A (100) film of NbMnGe4 (~8 Å thick ({001} of the parent tetragonal lattice), outermost Ge replaced by Pb) was studied in r2SCAN, where its total magnetic moment per atom equals 0.48 Bohr magnetons per atom.